Calculated properties

[r2SCAN] tetragonal ZnBaO in P4/mmm: calculated band gap = 0.0 eV
[r2SCAN+rVV10] orthorhombic InTbS3 in Cmcm, no spin (remark: 4f levels left out): calculated band gap = 1.7 eV
[r2SCAN fit to orders] tetragonal TcTiO4 in I41md, transition: Néel: mean-field Néel temperature by the fit to orders = 304 K, Curie-Weiss temperature by the fit to orders = -606 K, magnon bandwidth by the fit to orders = 58 meV, magnon speed by the fit to orders = 9.3 km/s
[HSE06] monoclinic OsNaSiO5 in C2/c: formation energy = -1.9 eV per atom
[HSE06] paramelaconite (Cu4O3): calculated band gap = 2.5 eV; vs experiment: Cu4O3 (paramelaconite, I41/amd): optical gap = 1.75 eV (298 K, approximate, sputtered film, direct allowed transition assumed, Tauc plot)
[r2SCAN] orthorhombic NbZrSc2N5 in Cmcm, no spin: formation energy = -1.7 eV per atom
[r2SCAN+rVV10] tetragonal Sn2La2O5 in P-4m2: magnetic moment = 0.0 μB per atom
[r2SCAN+U] rhombohedral WOs4Mn3Ba8O24 in R-3m: volume = 14 Å³ per atom
[r2SCAN+U] triclinic WFeMn2O6 in P1: bulk modulus = 146 GPa
[r2SCAN+rVV10] monoclinic HgGeSe(110) in P21/m: surface energy = 0.4 J/m²
[HSE06] rhombohedral Fe6Ca5O14 in R-3: calculated least direct gap = 3.44 eV
[r2SCAN+U+rVV10] Cu2PdO3 in Cccm: formation energy = -0.8 eV per atom
[r2SCAN] rhombohedral Hf3Al2N5 in R3m: energy above competing phases = 149 meV/atom, states at Fermi level = 0.24 per eV per atom
[r2SCAN] Fe4Rh2O9 in P-3c1: bulk modulus = 225 GPa
[r2SCAN+rVV10] triclinic VSb2Se7 in P-1: density = 5.07 g/cm³, energy above competing phases = 41 meV/atom, cohesive energy = 3.31 eV/atom
[r2SCAN] Ag2PtZrO5 in C2/m: formation energy = -1.4 eV per atom
[r2SCAN] tetragonal ThMn2La2P2O4(116) in I4/mmm (remark: perhaps lowered by a distortion): surface energy = 1.6 J/m²
[r2SCAN] orthorhombic PdNi3Co4 in Amm2: magnetic moment = 1.3 μB per atom
[r2SCAN] hexagonal AgRb3O(10-10) in P63/mmc: surface energy = 0.1 J/m²
[revTPSS] tetragonal CoFeB in P4/mbm: volume = 9 Å³ per atom
[r2SCAN+rVV10] tetragonal RuY2O7 in P4/mbm: volume = 12 Å³ per atom
[r2SCAN] monoclinic TiGeO4 in P2/c: formation energy = -2.5 eV per atom
[constrained RPA (on r2SCAN's bands without spin)] rhombohedral Na2CoC2O6 in R-3, bands: r2scan: repulsion U in the frontier d bands by constrained RPA = 5.8 eV, Hund's coupling J in the frontier d bands by constrained RPA = 0.57 eV, ratio U/W of the frontier d bands by constrained RPA = 2.72, ratio of the cost of moving an electron between two ions to its orbitals' spread by hopping = 8.04
[r2SCAN+rVV10] trigonal BiMnV2Po2 in P-3m1: largest atomic moment = 4.29 μB, magnetisation = 0.32 T, size of the spin polarisation at Fermi level = 76 %, lead of parallel spins over the best other order = -57 meV per magnetic atom